Compound; Space group; System; Theory; Remark; Result
a free-standing (111) film of 3 cation layers cut from polar orthorhombic (Pca21) HfO2; -; polar axis c, in-plane lattice relaxed, with areas as cut, bare; r2SCAN on r2SCAN+rVV10 geometries; "not checked against measurements; includes the effect of the field from its faces' net charge"; "surface excess energy per unit area relative to the parent crystal, averaged over both sides 1.370 J m⁻²; energy with respect to the bulk monoclinic (P21/c) phase 701.7 meV per cation"
wurtzite ZnO with Ca on 8.33% of the cation sites; -; (0001) film at +1% biaxial strain, one quasi-random Zn44Ca4O48 cell; r2SCAN+rVV10; -; "cell volume per cation 24.30 Å3; lattice constant ratio (c/a) 1.556; mean u parameter 0.3898; average biaxial film stress σ_f (compressive negative) 1.8 GPa"
hydroxylated alpha-Al₂O₃ (0001) carrying 15.3 × 10¹⁴ bridging OH/cm²; -; "band of the rock of SiH2 bonded to Cl and O (mixed with the twist of SiH2 bonded to Cl and O; one mode per cell) at the reacting site after the step O-H* + SiH2Cl2 → O-SiH2Cl* + HCl, cell area 1.4 nm²"; DFT (PBEsol); "not checked against measurements; the product may have lower forms"; out-of-plane IR intensity per cell 3.6 km/mol
P42/nmc tetragonal HfO₂ containing 6.25% cerium on the metal sites; -; lattice-matched to the polar phase's (001) plane under -1% biaxial strain, own minimum-energy orientation, cation disorder from a single Hf₃₀Ce₂O₆₄ SQS; r2SCAN+rVV10; -; "effective coordination of Ce atoms 7.6; d_mean(Ce), bond length 2.284 Å; effective coordination of Hf atoms 6.7; d_mean(Hf), bond length 2.136 Å; effective coordination of O atoms 3.3; d_mean(O), bond length 2.145 Å"
amorphous InGaZnO_x (In/Ga/Zn molar ratio 2/2/1); -; O atom (neighbours Ga at 1.84 Å (which has 4 O), Ga at 1.90 Å (5 O), In at 2.34 Å (6 O)), quenched structure 1, no defects, broadening of 1 eV, energy axis shifted so the ZnO peak matches experiment; LAK with a full core hole on r2SCAN geometries; "such values missed their lab check; a learned potential made the glass"; "rising-edge energy at 0.25 Mb in the O K-edge absorption spectrum 532.33 eV; centre of gravity of the oxygen K-edge X-ray absorption spectrum over 528–548 eV 538.23 eV; location of the 1st of 2 maxima in the O K-edge absorption cross-section 534.1 eV; absorption peak position E_peak at the O K edge (peak 2 of 2) 536.7 eV"
SnLu₃C; Pm-3m; structure optimized with r2SCAN; DFT (PBEsol); -; "Sharvin conductance per unit area through the (001) plane 0.386 ×10¹⁵ S/m²; Sharvin conductance per unit area through the (110) plane 0.354 ×10¹⁵ S/m²; Sharvin conductance per unit area through the (111) plane 0.351 ×10¹⁵ S/m²"
amorphous InGaZnO_x (In/Ga/Zn molar ratio 1/3/6); -; "Zn atom (bonded to 4 O; 3.88 Å from the defect) at interstitial H (charge -1; as H on metal; nearest metals Zn at 1.6 Å, Zn at 1.6 Å, In at 2.7 Å, Zn at 3.1 Å and Zn at 3.2 Å)"; LAK on r2SCAN geometries; "such values missed their lab check; a learned potential made the glass; usually not the lowest form at this charge; includes a lasting rearrangement of the glass"; C_Q(⁶⁷Zn) -22.8 MHz
gaseous GeMe(vinyl); -; name: methyl(vinyl)germanium; binary-encounter-Bethe (BEB) theory on Hartree-Fock orbitals with an ωB97M-V threshold; not checked against measurements; "electron-impact TICS at 10 eV 0.509 Å²; electron-impact TICS at 12 eV 1.39 Å²; electron-impact TICS at 15 eV 2.80 Å²; electron-impact TICS at 20 eV 5.45 Å²; electron-impact TICS at 30 eV 9.02 Å²; electron-impact TICS at 50 eV 11.6 Å²"
rutile tin dioxide; -; B_Sn center; DD-RSH-CAM; "the host's gap may be too wide; this method missed its lab check"; "transition level ε(3+/2+) measured from the VBM 1.58 eV; transition level ε(3+/2+) measured down from the CBM 2.56 eV; transition level ε(2+/0) measured from the VBM 2.13 eV; transition level ε(2+/0) measured down from the CBM 2.01 eV; transition level ε(0/-) measured from the VBM 2.68 eV; transition level ε(0/-) measured down from the CBM 1.47 eV"
zinc-blende SiGe; F-43m; S on Si's site, an ordered alloy, net spin 0 μB at charge +2 and 1 μB at charge +1; HSE06 hybrid DFT; such values missed their lab check; "0 K emission peak width (FWHM) for capture of a CBM electron by the +2 charge state 0.07 eV; photoluminescence linewidth at 0 K for recombination of a valence-band hole with the defect in charge state +1 0.07 eV"
lone iridium atom on a free-standing one-layer 1H-MoS₂ membrane with one vacant S column (two S atoms missing); -; at the transition state for crossing the sheet; r2SCAN+rVV10; -; "perpendicular distance from the mid-plane of the sheet 0.07 Å; Ir Bader charge -0.71 e; m_Hirshfeld(Ir) 0.11 μ_B; net magnetic moment (spin) 1 μ_B; shortest iridium–molybdenum distance 2.25 Å; distortion energy of the sheet 4.01 eV"
bare ruthenium(0001); -; tetrakis(dimethylamido)molybdenum adsorbed, 1.01 nm² supercell; RPBE//r2SCAN+rVV10; "not checked against measurements; crowded by its periodic images"; molecular E_ads, negative for exothermic adsorption 0.03 eV
Ti(N(CH3)2)2(NH3)Cl adsorbed on N/Ti-terminated TiN(100); -; -; optB88-vdW//rev-vdW-DF2; the same calculation in rev-vdW-DF2 missed its lab check; formation energy (reference states: Ti(s), CH₄(g), NH₃(g), HCl(g), H₂(g)) -2.05 eV
gaseous As(OEt)2; -; name: diethoxoarsenic; ωB97M-V//ωB97X-D3(BJ); not checked against measurements; "IP_vert 7.61 eV; adiabatic ionization energy 6.73 eV; EA_v 0.63 eV; EA_ad 0.99 eV; vertical photodetachment energy of the anion 1.24 eV"
the reaction Mo(NH2)Br4* → Mo(NH2)Br3* + Br* on Mo/N-terminated β-Mo2N(001); -; -; harmonic transition-state theory on r2SCAN+rVV10//rev-vdW-DF2; "the same calculation in rev-vdW-DF2 missed its lab check on barriers; may include the slab's own magnetism"; "log10 of the forward rate constant in s⁻¹ at 200 °C 11.5; log10 of the forward rate constant in s⁻¹ at 300 °C 11.7; log10 of the forward rate constant in s⁻¹ at 400 °C 11.9; log10 k_b (s⁻¹ per site, unit coverages) at 300 °C 2.3"
(Zn, Zr)-codoped w-GaN with Zn on 8.33% and Zr on 8.33% of cation sites; -; 0 GPa, one Ga₄₀Zn₄Zr₄N₄₈ quasirandom supercell, spatially uniform +P to −P switching through P6_3/mmc; DFT (PBEsol); not checked against measurements; "transition-state energy for polarization switching, relative to the initial polar state 342.2 meV per formula unit; energy offset of the reversed-polarization state from the starting state, without dopant migration -0.1 meV per formula unit; half the switched polarization along c 126.4 μC cm⁻²"